- amorphous InGaZnO₄ quenched at 3 K/ps, O atom (bonded to 2 Ga and 1 Zn; 3.48 Å from the defect) at an O vacancy (charge +2; the missing O was bonded to 1 In and 2 Ga; nearest metals Ga at 2.2 Å, In at 2.5 Å, Ga at 2.7 Å, Ga at 3.2 Å and In at 3.7 Å): LAK on r²SCAN geometries (remark: such values missed their lab check; a learned potential made the glass; includes a lasting rearrangement of the glass) ¹⁷O quadrupolar coupling constant C_Q 4.57 MHz